DFT results

Task: estimate the r²SCAN result for ordered Cd0.8Zn0.2S (#160).
Answer: formation energy -0.82 eV/atom

Task: estimate the r²SCAN result for Cu2MoO6 (C2/m).
Answer: formation energy -1.24 eV/atom